PBEsol predicts that rock-salt CsCl (Fm-3m) (+1% uniaxial strain along [111]) has a strain energy per atom of 0.112 meV atom⁻¹ and a uniaxial stress σ (positive in tension) of 0.107 GPa.
r²SCAN predicts that CaO<sub>4</sub>Zn<sub>3</sub> (Amm2, no. 38) (+2% biaxial strain in the (010) plane, other dimensions held) (remark: doubtful) has a strain energy per atom of 9.297 meV atom⁻¹.
PET-OMat-S (machine-learned potential) gives GeNi<sub>3</sub>Si<sub>2</sub> (P2<sub>1</sub>/m, no. 11) (+2% biaxial strain in the (001) plane, other dimensions held) a strain energy per atom of 10.18 meV atom⁻¹ and a direction-averaged in-plane stress σ<sub>ip</sub> (positive for tension) of 6.338 GPa.
PET-OMat-S (machine-learned potential) predicts that N<sub>5</sub>NbTi<sub>3</sub>Zr (I4mm, no. 107) (+1.5% biaxial strain in the (001) plane) has a strain energy per atom of 7.977 meV atom⁻¹ and a direction-averaged in-plane stress σ<sub>ip</sub> (positive for tension) of 7.909 GPa.
PBE gives ordered Si<sub>0.5</sub>Ge<sub>0.5</sub> (Pnma, no. 62) (+3% uniaxial strain along [010], other dimensions held) a strain energy per atom of 9.222 meV atom⁻¹ and a uniaxial stress σ (positive in tension) of 4.249 GPa.
rigid-ion Morse (force field) gives ordered Mg<sub>0.5</sub>Zn<sub>0.5</sub>O (R-3m, no. 166) (-1% uniaxial strain along [1-100]) a strain energy per atom of 0.805 meV atom⁻¹ and a uniaxial stress σ (positive in tension) of -2.779 GPa.
PBEsol predicts that Co<sub>3</sub>Ge<sub>4</sub>Ni (R3, no. 146) (+1.6% biaxial strain in the (0001) plane) has a strain energy per atom of 5.868 meV atom⁻¹ and a direction-averaged in-plane stress σ<sub>ip</sub> (positive for tension) of 4.734 GPa.
PBE gives Hf2ZrNbO8 (Pmm2) (+2% biaxial strain in the (001) plane) a strain energy per atom of 14.76 meV atom⁻¹ and a direction-averaged in-plane stress σ<sub>ip</sub> (positive for tension) of 10.56 GPa.
PET-MAD-S 1.6 (machine-learned potential) predicts that cobalt monoboride (Pnma, no. 62) (+1.6% biaxial strain in the (001) plane) has a strain energy per atom of 5.828 meV atom⁻¹ and a direction-averaged in-plane stress σ<sub>ip</sub> (positive for tension) of 7.577 GPa.
PET-OMAD-S (machine-learned potential) gives TlGaBi2 (P4/mmm) (+2% biaxial strain in the (001) plane, other dimensions held) a strain energy per atom of 6.888 meV atom⁻¹ and a direction-averaged in-plane stress σ<sub>ip</sub> (positive for tension) of 1.901 GPa.
EAM (force field) gives CoCu<sub>2</sub>Ni<sub>2</sub> (R3m, no. 160) (+1.5% biaxial strain in the (0001) plane) a strain energy per atom of 4.733 meV atom⁻¹ and a direction-averaged in-plane stress σ<sub>ip</sub> (positive for tension) of 4.263 GPa.
LAK gives NaYbS2 (R-3m) (+1% uniaxial strain along [0001]) (remark: 4f levels left out) a strain energy per atom of 1.031 meV atom⁻¹ and a uniaxial stress σ (positive in tension) of 1.001 GPa.
r2SCAN+D3(BJ) gives Al2GaP3 (Cc) (-1.5% biaxial strain in the (001) plane) a strain energy per atom of 6.210 meV atom⁻¹ and a direction-averaged in-plane stress σ<sub>ip</sub> (positive for tension) of -3.252 GPa.
PET-OMAD-S (machine-learned potential) predicts that tetragonal BaFe2As2 (I4/mmm) (+3% biaxial strain in the (001) plane) has a strain energy per atom of 14.21 meV atom⁻¹ and a direction-averaged in-plane stress σ<sub>ip</sub> (positive for tension) of 3.735 GPa.
PBE+D3 gives GeSSe (P3m1, no. 156) (-0.5% uniaxial strain along [1-100]) a strain energy per atom of 0.208 meV atom⁻¹ and a uniaxial stress σ (positive in tension) of -0.534 GPa.
PET-MAD-S 1.6 (machine-learned potential) predicts that La2Ir2Ga3Sb3 (Cm) (-1% biaxial strain in the (001) plane) has a strain energy per atom of 1.956 meV atom⁻¹ and a direction-averaged in-plane stress σ<sub>ip</sub> (positive for tension) of -1.298 GPa.
SevenNet-l3i5 (machine-learned potential) gives MoNbPt<sub>4</sub>W<sub>6</sub> (Pm, no. 6) (+1% biaxial strain in the (010) plane) a strain energy per atom of 3.461 meV atom⁻¹ and a direction-averaged in-plane stress σ<sub>ip</sub> (positive for tension) of 3.354 GPa.
PET-OMAD-S (machine-learned potential) gives Al<sub>6</sub>NP<sub>5</sub> (P31m, no. 157) (+1.2% biaxial strain in the (0001) plane) a strain energy per atom of 3.319 meV atom⁻¹ and a direction-averaged in-plane stress σ<sub>ip</sub> (positive for tension) of 2.369 GPa.
PBE predicts that GeO<sub>6</sub>Si<sub>2</sub> (C222, no. 21) (+3% biaxial strain in the (010) plane) has a strain energy per atom of 12.77 meV atom⁻¹ and a direction-averaged in-plane stress σ<sub>ip</sub> (positive for tension) of 4.637 GPa.
PBE predicts that MoP (P63/mmc) (-1.5% uniaxial strain along [1-100]) has a strain energy per atom of 2.730 meV atom⁻¹ and a uniaxial stress σ (positive in tension) of -4.081 GPa.
MACE-MPA-0 (machine-learned potential) predicts that CrNbO4 (Cmmm) (+1.5% uniaxial strain along [010]) has a strain energy per atom of 2.349 meV atom⁻¹ and a uniaxial stress σ (positive in tension) of 4.352 GPa.
SevenNet-0 (machine-learned potential) gives HfNiSi (F-43m, no. 216) (+1.5% biaxial strain in the (001) plane) a strain energy per atom of 5.072 meV atom⁻¹ and a direction-averaged in-plane stress σ<sub>ip</sub> (positive for tension) of 3.291 GPa.
PBEsol gives AlBN<sub>2</sub> (P3m1, no. 156) (-2.4% biaxial strain in the (0001) plane) a strain energy per atom of 17.72 meV atom⁻¹ and a direction-averaged in-plane stress σ<sub>ip</sub> (positive for tension) of -14.86 GPa.
GFN1-xTB (tight binding) predicts that a 2D sheet of MoNb<sub>2</sub>S<sub>8</sub>Sn (+3.2% uniaxial strain along a shortest lattice vector, other dimensions held) has a strain energy per atom of 5.842 meV atom⁻¹ and a uniaxial membrane stress (negative in compression) of 1.903 N/m.
revTPSS predicts that stannic sulfide (Fd-3m, no. 227) (+1% uniaxial strain along [110]) has a strain energy per atom of 0.483 meV atom⁻¹ and a uniaxial stress σ (positive in tension) of 0.668 GPa.
r²SCAN predicts that SnSi7 (P3m1) (+2% biaxial strain in the (0001) plane) has a strain energy per atom of 10.62 meV atom⁻¹ and a direction-averaged in-plane stress σ<sub>ip</sub> (positive for tension) of 3.830 GPa.
r²SCAN gives AgAsCa (P-62m, no. 189) (+1.6% biaxial strain in the (0001) plane) a strain energy per atom of 3.861 meV atom⁻¹ and a direction-averaged in-plane stress σ<sub>ip</sub> (positive for tension) of 1.907 GPa.
CHGNet 0.3.0 (machine-learned potential) predicts that half-Heusler FeSbTa (-1.5% uniaxial strain along [110]) has a strain energy per atom of 0.231 meV atom⁻¹ and a uniaxial stress σ (positive in tension) of -0.257 GPa.
r2SCAN+D3(BJ) predicts that GeP<sub>2</sub>Pb (P3m1, no. 156) (-2.4% biaxial strain in the (0001) plane) has a strain energy per atom of 13.60 meV atom⁻¹ and a direction-averaged in-plane stress σ<sub>ip</sub> (positive for tension) of -3.371 GPa.
SevenNet-l3i5 (machine-learned potential) predicts that α-caesium tin iodide (Pm-3m, no. 221) (+2% uniaxial strain along [001], other dimensions held) has a strain energy per atom of 2.132 meV atom⁻¹ and a uniaxial stress σ (positive in tension) of 0.684 GPa.
PBEsol predicts that In5GaN6 (P3m1) (+3% biaxial strain in the (0001) plane) has a strain energy per atom of 19.84 meV atom⁻¹ and a direction-averaged in-plane stress σ<sub>ip</sub> (positive for tension) of 6.988 GPa.
PBE gives GaLuO<sub>3</sub> (P6<sub>3</sub>/mmc, no. 194) (+1% biaxial strain in the (0001) plane) a strain energy per atom of 1.621 meV atom⁻¹ and a direction-averaged in-plane stress σ<sub>ip</sub> (positive for tension) of 2.217 GPa.